DFT results

crystal & symmetry & system & functional & remark & result \\
\hline
α-quartz SiO2 & P3221, no. 154 & carbon–aluminum complex (CSi–AlSi), charge 0, spin 1/2, about C1 symmetry, nucleus: Al with 4 O at 1.70 to 1.84 Å, part of the defect, 3.62 Å from the atom with the most spin & r2SCAN on HSE06 geometries & the isotropic part lacks core polarization & ²⁷Al isotropic hyperfine coupling constant -0.34 MHz; ²⁷Al anisotropic hyperfine constant b (A∥ = a + 2b) 0.43 MHz \\
InGaZnO4 in the amorphous phase & - & O atom (neighbours Zn at 1.92 Å (which has 4 O), In at 2.08 Å (5 O), In at 2.08 Å (5 O); 3.91 Å from the defect) at an O vacancy (charge 0; the missing O was bonded to 2 In and 2 Zn; nearest metals In at 1.4 Å, Zn at 1.8 Å, In at 2.4 Å, Zn at 2.8 Å and In at 3.8 Å), 1 eV broadening applied, energy calibrant: measured ZnO peak & r2SCAN with half a core hole & such values missed their lab check; a learned potential made the glass & position of the 5th of 5 absorption peaks at the O K edge 547.3 eV \\
gaseous Ir(SiH3)(CO) & - & name: carbonyl(silyl)iridium & ωB97X-D3(BJ) & - & distance between Ir and Si 2.262 Å; distance between Ir and C 1.764 Å; C–Ir–Si valence angle 88 deg \\
bare ruthenium(0001) & - & reaction Ru(dmpd)2 → C14H21Ru* + H* (by C-H scission; Ru(dmpd)2 = bis(2,4-dimethylpentadienyl)ruthenium) at a full inhibitor layer of acetylacetone (enol) (bound by Hacac → C5H7O2* + ½ H2; 2.5 per nm²), slab cell with a surface area of 1.57 nm² & r2SCAN+rVV10 & an unconfirmed saddle; the inhibitors move aside, over an unknown barrier & reacting C···H separation at the transition state 1.60 Å; reacting H···Ru separation at the transition state 2.10 Å; reacting C···Ru separation at the transition state 2.35 Å \\
SiH3(NMe2) adsorbed on bare monoclinic ZrO2(-111) & - & adsorbed as the whole molecule, 0.75 per square nanometre & rev-vdW-DF2//r2SCAN+rVV10 & not checked against measurements & Ead (negative values indicate attraction to the surface) -1.36 eV \\
[La(HO2)3(H2O)3](aq) & - & roughly tricapped trigonal prismatic, singlet, ligand bound by 3 O and 3 OH, protonated at coordinated O ×3; ligand, in any protonation state: peroxide & ωB97M-V/SMD//B3LYP-D4 with no outer waters & - & net atomic charge of lanthanum from intrinsic atomic orbitals 1.59 e; avg. IAO charge on a bound HO2 ligand -0.65 e; average net charge per water ligand from IAO population analysis 0.12 e; partial charge on the most positive H atom from intrinsic atomic orbital analysis 0.424 e \\
BHCl on Mo(321) & - & - & rev-vdW-DF2 & this method missed its lab check; some starts fell apart, so it may be short-lived & reaction energy to form it from the gases BH3, HCl and H2 -3.15 eV \\
one K atom on free-standing monolayer 1T-SnS2 with two S vacancies, one in each face and as close as they can be & - & - & r2SCAN+rVV10 & this method missed its lab check; the highest hop lies on one face, not in the crossing & relative energy of the permeation transition state (reference: isolated atom) -1.34 eV; energy of the penetration transition state referenced to bulk K -0.42 eV; relative energy of the pass-through transition state (zero: adatom on pristine sheet) 1.40 eV \\
Si & - & hydrogen–tellurium complex (H(i)–Te(Si)), charge +1, C3v symmetry, local vibrational mode: the 2nd highest of 2, a bend or wag of H across its bond to Si, 2-fold degenerate & HSE06 at r2SCAN's lattice & - & harmonic wavenumber for a supercell of 64 lattice sites with single-k-point sampling 839 1/cm \\
amorphous Si3N4 with 4.3 NH2 and 4.3 NH per nm² & - & reaction RuO4 → RuO4* (in which the surface's Si-N bond parts) at a full inhibitor layer of butanoic acid (bound by nPrCOOH + NH2* → C4H7O2* + NH3; 4.3 per nm²), less one molecule per cell,, 1.16 nm² cell, gas at 10 Pa & transition-state theory on HSE06-D3(BJ)//r2SCAN+rVV10 & not checked against measurements; from a constrained structure, not a true saddle; its edge-sharing tetrahedra may be unusually reactive; its electronic state is in doubt; one patch of a glass that a learned potential made; other bonds change too; the slab has a lower form; with estimated vibrations & log10 of the rate constant from the adsorbed state in s⁻¹ at 250 °C -20.8 \\
the aqueous equilibrium [Ti(OH)4(H2O)2] + C3H4O4 ⇌ [TiO(C3H2O4)(H2O)3] + 2 H2O & - & ligand, in any protonation state: malonate & LC-ωPBE-D3(BJ)/SMD//B3LYP-D4 with no outer waters & not checked against measurements, and ωB97M-V/SMD's mean absolute error on binding constants is 8.1 log units & log_10 K (25 °C) 10.4 \\
free-standing (111) slab of polar orthorhombic (Pca21) HfO2 with 8 cation layers & - & polar axis: c, in-plane lattice: relaxed, reference area: as cut, adsorbates: none & r2SCAN+rVV10 & the same calculation in HSE06 missed its lab check; the k-mesh can miss a band edge & depth of the bulk valence band maximum below the vacuum level of the positive polar face 5.47 eV; depth of the bulk valence band maximum below the vacuum level of the negative polar face 9.30 eV \\
amorphous Al2SiO5 & - & reaction Si-O + HF → Si-F + H-O of one molecule with one Si-O bond, mean over 2 typical bonds & PBE0-D3(BJ) on r2SCAN+rVV10 geometries & barely checked against measurements; a learned potential made the glass; probably about 0.2 eV too low, to judge by coupled cluster on molecules; the search is unsure in glasses with a metal; the molecule may have easier ways to react; at some sites it includes a lasting rearrangement of the glass & transition-state energy relative to the gas-phase molecule and pristine glass 1.13 eV \\
bare copper(111) & - & bis(ethylcyclopentadienyl)ruthenium adsorbed on a full inhibitor layer of methanesulfonic acid (bound by MeSO3H → CH3SO3* + ½ H2; 5.4 per nm²), less one molecule per cell,, cell footprint 1.48 nm², gas pressure set to 10 Pa & transition-state theory on rev-vdW-DF2//r2SCAN+rVV10 & not checked against measurements; the reference layer relaxed to a lower form; with estimated vibrations & log10 of the equilibrium fractional coverage by the intact molecule at 250 °C, ignoring reactions -8.3 \\
polar orthorhombic (Pca21) HfO2 with Zr on 25% of the cation sites & - & stress-free, one quasi-random Hf24Zr8O64 cell, single domain, axis 1 the long one and 3 along the polarization as counted from fluorite & PBEsol & not checked against measurements & 33 component of the piezoelectric strain tensor d -2.1 pm/V; 31 component of the piezoelectric strain tensor d -2.5 pm/V; 32 component of the piezoelectric strain tensor d -2.1 pm/V; 15 component of the piezoelectric strain tensor d -2.6 pm/V; 24 component of the piezoelectric strain tensor d 7.9 pm/V; effective d33,f of a film clamped by its substrate, along c -3.62 pm/V \\
cristobalite-like GeSe2 & I-42d & Zn on Ge's site & HSE06 & - & shortest Zn–Se bond length, q = 0 2.30 Å; Δr(Zn) from the lattice site, q = 0 1.09 Å; shortest Zn–Se bond length, q = -2 2.44 Å; Δr(Zn) from the lattice site, q = -2 0.01 Å \\
gas-phase ion-pair formation e⁻ + AlH(nBu) → Al(nBu)⁺ + H⁻ + e⁻ & - & - & ωB97M-V//ωB97X-D3(BJ) & not checked against measurements & thermodynamic threshold energy at 0 K 8.31 eV \\
gas-phase dissociative electron attachment e⁻ + Ru(dmbd)(CO)3 → Ru(dmbd)(CO)2⁻ + CO & - & dmbd: 2,3-dimethylbutadiene & PBE0-D3(BJ)//ωB97X-D3(BJ) & not checked against measurements & thermodynamic threshold energy at 0 K 0.61 eV \\
antipolar orthorhombic (Pbca) Hf0.5Zr0.5O2 with Si on 6.25% of the cation sites & - & clamped to the polar phase's (001) plane at -2% biaxial strain, in its own lowest orientation, one quasi-random Hf15Zr15Si2O64 cell & r2SCAN+rVV10 & - & average effective coordination number of O 3.2; mean bond length around O 2.085 Å \\
AlN & - & substitutional antimony impurity at the aluminum site (SbAl), charge state -2, free-carrier scattering neglected, defect concentration 1 × 10²⁰ cm⁻³ & r2SCAN + T-matrix and Boltzmann transport & this method missed its lab check on dopants that give free carriers; the defect's scattering is probably a little low & mean phonon relaxation rate due to defect scattering at 2 THz 26 ns⁻¹; mean phonon relaxation rate due to defect scattering at 3 THz 85 ns⁻¹; mean phonon relaxation rate due to defect scattering at 4 THz 310 ns⁻¹; mean phonon relaxation rate due to defect scattering at 6 THz 190 ns⁻¹; mean phonon relaxation rate due to defect scattering at 8 THz 200 ns⁻¹; mean phonon relaxation rate due to defect scattering at 12 THz 190 ns⁻¹ \\
wurtzite ZnO with Be on 25% of the cation sites & - & stress-free, one quasi-random Zn36Be12O48 cell, single domain & r2SCAN & not checked against measurements & e31 -0.56 C m⁻²; e15 -0.41 C m⁻²; piezoelectric modulus e31,f of a laterally clamped film -1.02 C m⁻² \\
reaction MoO(OH)Br2* → MoO2Br2* + H* on β-Mo2N(001) & - & - & non-spin-polarized r2SCAN+rVV10//rev-vdW-DF2 in VASP & the same calculation in rev-vdW-DF2 missed its lab check; these minima needn't be the lowest & forward activation energy from the local minimum immediately preceding the transition state 0.941 eV; reverse Ea from the product-side minimum next to the TS 0.729 eV \\
Ru(0001) (clean) vs. a-SiO2 (4.1 OH nm⁻²) & - & initial uptake of tricarbonyl(trimethylenemethane)ruthenium after the inhibitor benzenethiol (100 Pa; a layer with a one-molecule gap in each cell wherever it stays), precursor partial pressure 10 Pa & transition-state theory on rev-vdW-DF2//r2SCAN+rVV10 (no better than guessing on published processes) & this method missed its lab check on sticking probabilities; first steps on ideal surfaces, not a film's selectivity; one patch of a glass that a learned potential made; the limits are for a further step that takes 1 s or no time; the reference surface relaxed to a lower form; the slab has a lower form; this approach missed its lab check on selectivity; uptake on Ru(0001) may be too high & lower limit of log10 of the uptake-rate ratio Ru(0001)/SiO2 at 250 °C 7.9; lower limit of log10 of the uptake-rate ratio Ru(0001)/SiO2 at 350 °C 7.5; upper bound for the uptake rate on Ru(0001) relative to that on SiO2, as log10, at 250 °C 10.3; upper bound for the uptake rate on Ru(0001) relative to that on SiO2, as log10, at 350 °C 11.6 \\
wurtzite GaN alloyed with Zn and Hf at 16.7% and 16.7% of the cation sites, respectively & - & 0 GPa, Ga32Zn8Hf8N48 quasirandom supercell, single configuration & LDA & not checked against measurements & basal-plane static dielectric constant at fixed strain 11.03; static k value along c at fixed strain 13.89 \\
CeMg2Si2-type BaPd2As2 & - & crystal structure from r2SCAN & HSE06 + Boltzmann transport with a constant mean free path & not checked against measurements & three-axis-averaged transverse orbital Δρ/ρ(0) at Bℓ = 100 T nm (ℓ the mean free path) 0.47 %; three-axis-averaged transverse orbital Δρ/ρ(0) at Bℓ = 1000 T nm (ℓ the mean free path) 14 %; longitudinal orbital MR (three-axis average, field × mean free path = 100 T nm) 0.14 %; longitudinal orbital MR (three-axis average, field × mean free path = 1000 T nm) 2.8 % \\
reconstructed fluorinated rutile TiO2(110) surface with terminal and bridging F, after adsorption of 0.9 HF/nm² & - & A = 1.15 nm² per surface cell & r2SCAN+rVV10 & sensitive to the slab's thickness & mean Bader charge per added fluorine atom bonded to 1 Ti -0.57 e; average F–Ti bond length of added F bonded to 1 Ti 1.753 Å \\
W & Im-3m, no. 229 & Si randomly substituted for W, c = 3.0/100 per lattice site & PBEsol & - & density of states at the Fermi level 0.43 states/(eV atom) \\
isolated neutral Ag–Te atom pair & - & lowest-energy state found, classical scattering from the repulsive branch, as a function of c.m. collision energy & scalar-relativistic LDA & not checked against measurements & elastic momentum-transfer cross section Qm at 100 eV 5.32 Å²; elastic momentum-transfer cross section Qm at 300 eV 3.53 Å²; elastic momentum-transfer cross section Qm at 1000 eV 2.00 Å²; elastic momentum-transfer cross section Qm at 3000 eV 1.09 Å² \\
gaseous MoCl(PMe3) & - & name: chloro(trimethylphosphine)molybdenum & ωB97M-V//ωB97X-D3(BJ) & - & ΔE_relax (cation, neutral geometry → cation geometry) -0.74 eV; anion relaxation energy (E_relaxed − E_neutral geometry) -0.04 eV \\
amorphous In-Ga-Zn oxide (In:Ga:Zn = 3:1:1) & - & In atom (neighbours O at 2.02, 2.11, 2.13, 2.17 and 2.45 Å; nearest metal In at 3.24 Å; 4.25 Å from the defect) at an O vacancy (charge +1; the missing O was bonded to 2 In and 1 Ga; nearest metals Ga at 1.9 Å, In at 2.2 Å, In at 2.6 Å, In at 3.5 Å and In at 3.7 Å) & LAK on r2SCAN geometries & not checked against measurements; a learned potential made the glass; it may ionize in a larger cell; the isotropic part lacks core polarization; this form is never the stable one in HSE06 & ¹¹⁵In hyperfine tensor average (Axx + Ayy + Azz)/3 338 MHz; smallest-magnitude principal value of the ¹¹⁵In hyperfine tensor 331 MHz; intermediate-magnitude principal value of the ¹¹⁵In hyperfine tensor 332 MHz; principal hyperfine parameter Aii of ¹¹⁵In (largest in magnitude) 350 MHz \\
isolated neutral H–Lu atom pair & - & lowest-energy state found, classical scattering from the repulsive branch, as a function of c.m. collision energy & scalar-relativistic r2SCAN & not checked against measurements & elastic momentum-transfer cross section Qm at 100 eV 1.16 Å²; elastic momentum-transfer cross section Qm at 300 eV 0.563 Å²; elastic momentum-transfer cross section Qm at 1000 eV 0.220 Å²; elastic momentum-transfer cross section Qm at 3000 eV 0.0815 Å² \\
amorphous gallium-zinc oxide (2:1 Ga:Zn) & - & Ga atom (neighbours O at 1.82, 1.83 and 1.87 Å; H at 1.71 Å; nearest metal Ga at 2.82 Å; 1.68 Å from the defect) at an O vacancy holding one H (charge 0; as H on metal; the missing O was bonded to 3 Ga; nearest metals Ga at 1.7 Å, Ga at 1.9 Å, Ga at 2.2 Å, Zn at 3.1 Å and Ga at 3.1 Å) & HSE06 on r2SCAN geometries & a learned potential made the glass; this form is never the stable one in HSE06 & s-like net spin within the atom's PAW radius 0.004 electrons; p-orbital spin population in the atom's PAW sphere 0.016 electrons; local d spin magnetization in the PAW sphere 0.018 electrons \\